MVS predicts that Ir$_2$Co$_3$ [I4/mmm, No. 139] has a magnetization M of 1.20 Bohr magnetons per atom. DFT (LDA) predicts that SrCaMo$_2$O$_8$ [I$\bar{4}$, No. 82] (remark: doubtful: it includes the strain energy of another functional's geometry) has an E$_f$ of -2.88 eV/atom. PET-OMat-S (machine-learned potential) predicts that Cu$_3$AsS$_4$ [Pc, No. 7] has an E$_f$ of -0.17 eV/atom. Experiment gives Cu3AsS4 (enargite, Pmn21) a formation enthalpy of -179 kJ/mol (298.15 K). DFT-r2SCAN predicts that MnNi$_2$ [C2/m, No. 12] (uniaxial [010] strain of +1.5%) has a magnetization M of 0.00 Bohr magnetons per atom. MACE-MPA-0 (machine-learned potential) gives Hf2PdNi3Al2 [P3m1] a K$_0$ of 158 GPa. DFT-HSE06 gives Cu$_2$TiSeTe$_2$ [Cmc2$_1$, No. 36] (-1.5% axial strain along [010] at fixed cross-section) a theoretical E$_{gap}$ of 0.00 eV. HSE12s gives Ag$_2$TeI$_6$ [R$\bar{3}$, No. 148] an electron effective mass of 1.40 m₀. vdW-DF-C09 gives Sc4GaN5 [I-4m2] a m$_h$* (harmonic average over directions) of 1.410 m₀.